## intermetallic Ir3RhIn4 (space group #229)
HSE06 results
remark: doubtful: the cell and its end members may not have kept one structure
energy of mixing from RhIn and IrIn in the Pm-3m structure: 0.240 meV/atom